compound; symmetry; method; volume [Å³ per atom]
MnAl4; I4/m, no. 87; MACE-MPA-0 (machine-learned potential); 14
CaRhBi; Pnma, no. 62; PET-OMAD-S (machine-learned potential); 23